1. rock-salt calcium sulfide, under biaxial strain of -0.75% in the (001) plane: optB88-vdW hole conductivity effective mass (directional harmonic mean) 0.496 m_0, E(ε) − E(0) 1.433 meV per atom, half-trace of the in-plane stress tensor (compression negative) -1.208 GPa
2. monoclinic Bi2AsPO8 [C2]: DFT (PBEsol) hole conductivity effective mass (directional harmonic mean) 1.706 m_0
3. orthorhombic ordered Mo0.25W0.75Te2 [Imm2], under uniaxial strain of -2.25% in the [001] direction: rev-vdW-DF2 hole conductivity effective mass (directional harmonic mean) 0.546 m_0, E(ε) − E(0) 5.318 meV per atom, σ (uniaxial, tension positive) -2.987 GPa
4. tetragonal ordered Cs0.5Na0.5PbBr3 [P4/mmm]: WC hole conductivity effective mass (directional harmonic mean) 0.144 m_0
5. GaAlSb2 [Cm], +6.75% shear strain between [100] and [010]: RPBE hole conductivity effective mass (directional harmonic mean) 0.076 m_0
6. orthorhombic AlB5N6 [Amm2]: LAK (remark: doubtful) hole conductivity effective mass (directional harmonic mean) 1.148 m_0
7. monoclinic ordered GeZr0.5Ti0.5O4 [P2], under biaxial strain of -1.5% in the (001) plane: r2SCAN meta-GGA (remark: doubtful) hole conductivity effective mass (directional harmonic mean) 3.534 m_0
8. trigonal CdZn5STe5 [P3m1]: DFT (PBEsol) (remark: doubtful: the gap is so narrow that the bands may be inverted) hole conductivity effective mass (directional harmonic mean) 0.233 m_0
9. monoclinic GaB5N4P2 [Cm]: PBE+D3 (remark: doubtful) hole conductivity effective mass (directional harmonic mean) 0.451 m_0
10. orthorhombic ordered AlP0.25As0.5Sb0.25 [Amm2]: DFT (PBEsol) hole conductivity effective mass (directional harmonic mean) 0.230 m_0
11. cubic ZrPtGe [F-43m]: DFT (PBEsol) hole conductivity effective mass (directional harmonic mean) 0.402 m_0, G_VRH 65.05 GPa, Hill-averaged Young's modulus 171.7 GPa, elastic constant C11 223.4 GPa, elastic constant C12 126.2 GPa
12. cubic ZrSiO4 (zirconium silicate) [F-43m]: DFT (PBEsol) (remark: doubtful) hole conductivity effective mass (directional harmonic mean) 2.062 m_0
13. Mo4SSe4Te3 [Pm]: rVV10 hole conductivity effective mass (directional harmonic mean) 1.155 m_0
14. rhombohedral ordered Na0.5Li0.5NbO3 [R3], under 6 GPa pressure: RPBE hole conductivity effective mass (directional harmonic mean) 2.453 m_0
15. theta-alumina [C2/m], [010]–[100] shear strain: +3%: DFT (PBEsol) hole conductivity effective mass (directional harmonic mean) 3.972 m_0
16. rhombohedral Cd6Se5Te [R3], under uniaxial strain of +3% in the [0001] direction: r2SCAN+D3(BJ) hole conductivity effective mass (directional harmonic mean) 0.261 m_0